An oxygen substitutional on sulfur (OS) in triclinic ordered GeSe0.75S0.25 (P-1, no. 2) (ordered alloy) was studied in r2SCAN+rVV10, where its Bader charge of the O atom (defect charge 0) equals -1.26 e.